DFT results

| Compound | Symmetry | Method | Remark | Result |
|---|---|---|---|---|
| Ta2W4Mo | R-3m | PET-MAD-S 1.6 (machine-learned potential) | - | elastic constant C44 100.8 GPa; Poisson's ratio (Hill average) 0.287; longitudinal speed of sound in a polycrystal 4.409 km/s; transverse speed of sound in a polycrystal 2.409 km/s; elastic Debye temperature 314.6 K |
| MnSnAl | P42/mmc | SevenNet-l3i5 (machine-learned potential) | - | elastic constant C44 33.02 GPa; Poisson's ratio (Hill average) 0.300; longitudinal speed of sound in a polycrystal 4.556 km/s; transverse speed of sound in a polycrystal 2.435 km/s; elastic Debye temperature 306.8 K |
| IrRhAgGa | F-43m | PBEsol | - | elastic constant C44 84.99 GPa; Poisson's ratio (Hill average) 0.390; longitudinal speed of sound in a polycrystal 4.590 km/s; transverse speed of sound in a polycrystal 1.950 km/s; elastic Debye temperature 269.7 K |
| SrAg2GaGe | I4mm | MACE-MPA-0 (machine-learned potential) | - | elastic constant C44 27.36 GPa; Poisson's ratio (Hill average) 0.313; longitudinal speed of sound in a polycrystal 3.599 km/s; transverse speed of sound in a polycrystal 1.878 km/s; elastic Debye temperature 221.9 K |
| Cd3Hg3Se5Te | P3m1 | Stillinger-Weber (force field) | - | elastic constant C44 20.60 GPa; Poisson's ratio (Hill average) 0.304; longitudinal speed of sound in a polycrystal 3.367 km/s; transverse speed of sound in a polycrystal 1.785 km/s; elastic Debye temperature 193.8 K |
| Na2TaBiO6 | R3 | SevenNet-l3i5+D3(BJ) (machine-learned potential) | - | elastic constant C44 42.66 GPa; Poisson's ratio (Hill average) 0.320; longitudinal speed of sound in a polycrystal 5.386 km/s; transverse speed of sound in a polycrystal 2.770 km/s; elastic Debye temperature 397.2 K |
| TaNi2B2 | I4/mmm | SevenNet-l3i5 (machine-learned potential) | - | elastic constant C44 110.7 GPa; Poisson's ratio (Hill average) 0.329; longitudinal speed of sound in a polycrystal 6.052 km/s; transverse speed of sound in a polycrystal 3.053 km/s; elastic Debye temperature 476.4 K |
| Mn8SeTe7 | P3m1 | PET-OMat-S (machine-learned potential) | not the ground state | elastic constant C44 10.25 GPa; Poisson's ratio (Hill average) 0.377; longitudinal speed of sound in a polycrystal 3.337 km/s; transverse speed of sound in a polycrystal 1.481 km/s; elastic Debye temperature 157.6 K |
| TiCuAl2 | R3m | PET-OMat-S (machine-learned potential) | - | elastic constant C44 44.86 GPa; Poisson's ratio (Hill average) 0.292; longitudinal speed of sound in a polycrystal 6.117 km/s; transverse speed of sound in a polycrystal 3.314 km/s; elastic Debye temperature 445.6 K |
| CaWSe4 | I41/a | PET-OMAD-S (machine-learned potential) | - | elastic constant C44 11.45 GPa; highest zone-centre vibration of the computed cell 308.1 cm⁻¹; Poisson's ratio (Hill average) 0.359; longitudinal speed of sound in a polycrystal 3.034 km/s; transverse speed of sound in a polycrystal 1.425 km/s; elastic Debye temperature 159.9 K |
| BaNi3Cu2 | P6/mmm | MACE-MPA-0 (machine-learned potential) | - | elastic constant C44 44.56 GPa; Poisson's ratio (Hill average) 0.310; longitudinal speed of sound in a polycrystal 4.219 km/s; transverse speed of sound in a polycrystal 2.214 km/s; elastic Debye temperature 292.3 K |
| BaAlSiF | P4/nmm | HSE06 | - | elastic constant C44 31.32 GPa; Poisson's ratio (Hill average) 0.268; longitudinal speed of sound in a polycrystal 4.779 km/s; transverse speed of sound in a polycrystal 2.689 km/s; elastic Debye temperature 318.9 K |
| tetragonal PtS | - | PBEsol | - | elastic constant C44 28.55 GPa; Poisson's ratio (Hill average) 0.395; longitudinal speed of sound in a polycrystal 4.344 km/s; transverse speed of sound in a polycrystal 1.812 km/s; elastic Debye temperature 231.6 K |
| Nb2W2TiC5 | P3m1 | PET-OMat-S (machine-learned potential) | - | elastic constant C44 74.00 GPa; Poisson's ratio (Hill average) 0.307; longitudinal speed of sound in a polycrystal 6.833 km/s; transverse speed of sound in a polycrystal 3.604 km/s; elastic Debye temperature 538.8 K |
| Al8N5P3 | P3m1 | PET-OMat-S (machine-learned potential) | - | elastic constant C44 40.15 GPa; Poisson's ratio (Hill average) 0.308; Vickers hardness (empirical estimate) 8.147 GPa; longitudinal speed of sound in a polycrystal 8.273 km/s; transverse speed of sound in a polycrystal 4.354 km/s; elastic Debye temperature 604.1 K |
| LiAgGa2S4 | I-42m | PET-OMat-S (machine-learned potential) | - | elastic constant C44 27.42 GPa; highest zone-centre vibration of the computed cell 378.3 cm⁻¹; Poisson's ratio (Hill average) 0.304; longitudinal speed of sound in a polycrystal 4.716 km/s; transverse speed of sound in a polycrystal 2.502 km/s; elastic Debye temperature 301.2 K |
| HfSn4S3Se7 | P3m1 | PET-OMat-S+D3(BJ) (machine-learned potential) | - | elastic constant C44 10.00 GPa; Poisson's ratio (Hill average) 0.257 |
| Mg2TiSn | P4/mmm | MACE-MPA-0 (machine-learned potential) | - | elastic constant C44 50.34 GPa; Poisson's ratio (Hill average) 0.242; longitudinal speed of sound in a polycrystal 5.128 km/s; transverse speed of sound in a polycrystal 2.993 km/s; elastic Debye temperature 365.1 K |
| CsInCl2 | R-3m | PET-MAD-S 1.6 (machine-learned potential) | - | elastic constant C44 11.13 GPa; Poisson's ratio (Hill average) 0.337; longitudinal speed of sound in a polycrystal 2.665 km/s; transverse speed of sound in a polycrystal 1.321 km/s; elastic Debye temperature 132.3 K |
| Ti2LiSb3 | P-4m2 | PET-OMAD-S (machine-learned potential) | - | elastic constant C44 41.35 GPa; Poisson's ratio (Hill average) 0.269; longitudinal speed of sound in a polycrystal 4.653 km/s; transverse speed of sound in a polycrystal 2.616 km/s; elastic Debye temperature 321.2 K |
| CaSn2S3 | I4/mmm | PET-OMAD-S (machine-learned potential) | - | elastic constant C44 10.30 GPa; Poisson's ratio (Hill average) 0.312; longitudinal speed of sound in a polycrystal 4.560 km/s; transverse speed of sound in a polycrystal 2.386 km/s; elastic Debye temperature 277.8 K |
| Sr2AuP | R-3m | PET-OMat-S (machine-learned potential) | - | elastic constant C44 24.02 GPa; Poisson's ratio (Hill average) 0.232; longitudinal speed of sound in a polycrystal 3.265 km/s; transverse speed of sound in a polycrystal 1.928 km/s; elastic Debye temperature 200.3 K |
| W2CrFe | Fm-3m | HSE06 | - | elastic constant C44 130.4 GPa; largest spin moment on one atom 2.897 μB; Poisson's ratio (Hill average) 0.286; longitudinal speed of sound in a polycrystal 5.215 km/s; transverse speed of sound in a polycrystal 2.855 km/s; elastic Debye temperature 394.2 K |
| MgHg3SeTe3 | R3m | PET-MAD-S 1.6 (machine-learned potential) | - | elastic constant C44 9.96 GPa; Poisson's ratio (Hill average) 0.359; longitudinal speed of sound in a polycrystal 2.908 km/s; transverse speed of sound in a polycrystal 1.365 km/s; elastic Debye temperature 141.9 K |
| InGa2Al3P6 | P-4m2 | GFN1-xTB (tight binding) | - | elastic constant C44 44.29 GPa; Poisson's ratio (Hill average) 0.291; Vickers hardness (empirical estimate) 5.225 GPa; longitudinal speed of sound in a polycrystal 6.041 km/s; transverse speed of sound in a polycrystal 3.279 km/s; elastic Debye temperature 386.4 K |
| InPO4 | I-4 | MACE-MPA-0 (machine-learned potential) | - | elastic constant C44 12.25 GPa; Poisson's ratio (Hill average) 0.224; longitudinal speed of sound in a polycrystal 3.283 km/s; transverse speed of sound in a polycrystal 1.958 km/s; elastic Debye temperature 243.6 K |
| GaAl3P3Sb | P3m1 | rev-vdW-DF2 | - | elastic constant C44 32.01 GPa; Poisson's ratio (Hill average) 0.265; Vickers hardness (empirical estimate) 5.850 GPa; longitudinal speed of sound in a polycrystal 6.054 km/s; transverse speed of sound in a polycrystal 3.424 km/s; elastic Debye temperature 398.9 K |
| Hf2Ru3Ni | R-3m | PET-OMat-S (machine-learned potential) | - | elastic constant C44 57.27 GPa; Poisson's ratio (Hill average) 0.366; longitudinal speed of sound in a polycrystal 4.780 km/s; transverse speed of sound in a polycrystal 2.195 km/s; elastic Debye temperature 294.1 K |
| Mg5HgO6 | P-6m2 | SevenNet-0 (machine-learned potential) | - | elastic constant C44 58.32 GPa; Poisson's ratio (Hill average) 0.361 |
| Cu2TlGaSe4 | I-42m | MACE-MPA-0+D3(BJ) (machine-learned potential) | - | elastic constant C44 24.98 GPa; Poisson's ratio (Hill average) 0.362; longitudinal speed of sound in a polycrystal 3.612 km/s; transverse speed of sound in a polycrystal 1.680 km/s; elastic Debye temperature 196.7 K |
| HfNbV2N4 | P3m1 | SevenNet-l3i5 (machine-learned potential) | doubtful: it relaxed to a cell whose proportions differ from the given one's by over 8% | elastic constant C44 20.31 GPa; Poisson's ratio (Hill average) 0.410; longitudinal speed of sound in a polycrystal 6.619 km/s; transverse speed of sound in a polycrystal 2.590 km/s; elastic Debye temperature 404.2 K |
| BaSnWO6 | P312 | CHGNet 0.3.0+D3(BJ) (machine-learned potential) | - | elastic constant C44 26.69 GPa; Poisson's ratio (Hill average) 0.344; longitudinal speed of sound in a polycrystal 4.131 km/s; transverse speed of sound in a polycrystal 2.013 km/s; elastic Debye temperature 267.5 K |